Simulation summary

When one tin atom on free-standing monolayer 1H-MoS$_2$ with oxygen in place of one sulfur of the upper face (at the transition state for passing through) is calculated with r²SCAN+rVV10, the height above the sheet's mid-plane is -1.16 Å, the Bader charge of Sn is 1.07 e, the Hirshfeld moment of Sn is 0.00 μB, the net spin moment is 0 μB, the shortest Sn-S distance is 2.25 Å and the shortest Sn-Mo distance is 2.52 Å. When Rh single atom + V_Se(top) in free-standing GaSe monolayer (at the transition state for passing through) is calculated with r²SCAN+rVV10, the height above the sheet's mid-plane is -2.79 Å, the Bader charge of Rh is -0.04 e, the Hirshfeld moment of Rh is 0.79 μB, the net spin moment is 1 μB, the shortest Rh-Ga distance is 2.28 Å and the shortest Rh-Se distance is 2.39 Å. We ran r²SCAN+rVV10 on single Zn atom on freestanding 1H-WSe$_2$ monolayer with one Se vacancy in the top Se layer (where it lands from above) (remark: this method missed its lab check) and found that its height above the sheet's mid-plane is 3.77 Å. We ran r²SCAN+rVV10 on one Ru atom on substrate-free monolayer 1H-MoSe$_2$ with a Mo-centred vacancy including three of its first-shell Se atoms (cut from the top face) (at its deepest site) and found that its height above the sheet's mid-plane is 0.34 Å, its Bader charge of Ru is 0.03 e, its Hirshfeld moment of Ru is 0.00 μB, its net spin moment is 0 μB, its shortest Ru-Se distance is 2.38 Å and its shortest Ru-Mo distance is 2.58 Å.